Computed values

Within DFT-PBEsol, substitutional Sb on the Te site (site 3 of 4) in trigonal Cd6SSeTe4 (P3m1) (1 in 12) (remark: doubtful: the moment doesn't fit the electron count, so bands are partly filled on this k-mesh) is found to have a net spin magnetization integrated over the cell of 0.544 μB and a largest atomic spin magnetic moment of 0.097 μB.
Within r2SCAN+D3(BJ), a neutral vacant Hf site in trigonal HfTiSnS6 (hafnium titanium tin sulfide) (P3m1) (36-atom cell) (remark: doubtful: the moment doesn't fit the electron count, so bands are partly filled on this k-mesh) is found to have a net spin magnetization integrated over the cell of 3.778 μB and a largest atomic spin magnetic moment of 0.549 μB.
Substitutional Ir on the Co site in orthorhombic AgCoF4 (silver cobalt fluoride) (Cmmm) (1 in 4) was studied in MS-B86bl (remark: not the ground state), where its net spin magnetization integrated over the cell equals 10.04 μB and its largest atomic spin magnetic moment equals 2.939 μB.
Within r2SCAN+rVV10, substitutional Pb on the Ge site (next to 6 Fe and 3 Mn) in trigonal MnFeGe (manganese iron germanide) (P31m) (1 in 9) (remark: doubtful) is found to have a net spin magnetization integrated over the cell of 48.16 μB.
Within r2SCAN+rVV10, substitutional Lu on the Ta site in baddeleyite-type TaNO (25% Lu) (remark: doubtful) is found to have a net spin magnetization integrated over the cell of 0.400 μB and a largest atomic spin magnetic moment of 0.163 μB.
Si substituting for N in Sr2H3NO6 (P-62m) (25% Si) was studied in mBEEF, where its net spin magnetization integrated over the cell equals 1 μB and its largest atomic spin magnetic moment equals 0.093 μB.
Substitutional Fe on the Ti site (6-fold site) in hexagonal Ti4AlN3 (titanium aluminum nitride) (P63/mmc) (12.5% Fe) was studied in DFT (LDA) (remark: doubtful: the moment doesn't fit the electron count, so bands are partly filled on this k-mesh), where its net spin magnetization integrated over the cell equals 3.6 μB and its largest atomic spin magnetic moment equals 3.096 μB.
Within DFT-PBEsol, substitutional P on the Se site in trigonal ordered Cd0.125Zn0.875S0.875Se0.125 (P3m1) (1 in 4) (remark: doubtful: the moment doesn't fit the electron count, so bands are partly filled on this k-mesh) is found to have a net spin magnetization integrated over the cell of 0.556 μB and a largest atomic spin magnetic moment of 0.164 μB.
Ga substituting for Zn (site 2 of 4) in Mg2Zn4S5Se (Cm) (1 in 12) was studied in DFT-r2SCAN (remark: doubtful: the moment doesn't fit the electron count, so bands are partly filled on this k-mesh), where its net spin magnetization integrated over the cell equals 0.750 μB and its largest atomic spin magnetic moment equals 0.201 μB.
Within DFT-PBEsol, substitutional Gd on the La site in rhombohedral Na2LaO6I (R-3) (1 in 7) is found to have a net spin magnetization integrated over the cell of 7 μB and a largest atomic spin magnetic moment of 6.845 μB.
Within BEEF-vdW, neutral antisite S on the Ga sublattice (site 7 of 8) in trigonal ordered GaTe0.125Se0.625S0.25 (P3m1) (48-atom cell) is found to have a net spin magnetization integrated over the cell of 0.910 μB and a largest atomic spin magnetic moment of 0.212 μB.
Within PBEsol+D3(BJ), Ga substituting for Si in tetragonal SiS2 (I-42d) (1 in 8) (remark: doubtful: the moment doesn't fit the electron count, so bands are partly filled on this k-mesh) is found to have a net spin magnetization integrated over the cell of 0.655 μB and a largest atomic spin magnetic moment of 0.046 μB.
Within PBEsol+U, substitutional vanadium on the Mo site in monoclinic ZnMoO4 (zinc molybdenum oxide) (P21/c) (1 in 4) is found to have a net spin magnetization integrated over the cell of 1 μB and a largest atomic spin magnetic moment of 0.228 μB.
Sc substituting for Sr in SrH2O2 (Pnma) (1 in 8) was studied in rMS-RPBEl, where its net spin magnetization integrated over the cell equals 0.999 μB and its largest atomic spin magnetic moment equals 0.038 μB.
Within r2SCAN+D3(BJ)-ATM, substitutional Cs on the Ba site in triclinic BaCdP2O7 (P-1) (1 in 4) is found to have a net spin magnetization integrated over the cell of 1 μB and a largest atomic spin magnetic moment of 0.188 μB.
Within HSE06+D3(BJ), Mg substituting for Ga (site 1 of 2) in GaSe (P-6m2) (1 in 16) (remark: doubtful) is found to have a net spin magnetization integrated over the cell of 0.500 μB and a largest atomic spin magnetic moment of 0.100 μB.
Substitutional Cl on the O site (6-fold site) in tetragonal Na4NpO5 (sodium neptunium oxide) (I4/m) (1 in 20) was studied in DFT-PBEsol, where its net spin magnetization integrated over the cell equals 5 μB and its largest atomic spin magnetic moment equals 1.152 μB.
A neutral Cd vacancy in CdZn3S2Se2 (R3m) (32-atom cell) was studied in WC (remark: doubtful: the moment doesn't fit the electron count, so bands are partly filled on this k-mesh), where its net spin magnetization integrated over the cell equals 0.697 μB and its largest atomic spin magnetic moment equals 0.084 μB.
Within vdW-DF2, neutral antisite Sr on the I sublattice in orthorhombic KSrBrI2 (Cmcm) (30-atom cell) is found to have a net spin magnetization integrated over the cell of 0.971 μB and a largest atomic spin magnetic moment of 0.098 μB.
A neutral B vacancy (site 1 of 3) in Al2B5N7 (Cm) (42-atom cell) was studied in HLE16, where its net spin magnetization integrated over the cell equals 3.001 μB and its largest atomic spin magnetic moment equals 0.858 μB.
Substitutional Cu on the Si site (site 2 of 2) in kyanite (Al2SiO5) (1 in 8) was studied in optB88-vdW, where its net spin magnetization integrated over the cell equals 2.998 μB and its largest atomic spin magnetic moment equals 1.013 μB.
A neutral vacant Si site in tetragonal CaCu2SiS4 (I-42m) (32-atom cell) was studied in DFT-PBEsol (remark: doubtful: the moment doesn't fit the electron count, so bands are partly filled on this k-mesh), where its net spin magnetization integrated over the cell equals 2.168 μB and its largest atomic spin magnetic moment equals 0.139 μB.
Se substituting for Br (6-fold site) in Hg2NBr (P63/mmc) (1 in 8) was studied in DFT-PBEsol, where its net spin magnetization integrated over the cell equals 1 μB and its largest atomic spin magnetic moment equals 0.723 μB.
Substitutional C on the N site in cubic Zn4P6N12Se (I-43m) (1 in 24) was studied in DFT-r2SCAN, where its net spin magnetization integrated over the cell equals 1 μB and its largest atomic spin magnetic moment equals 0.442 μB.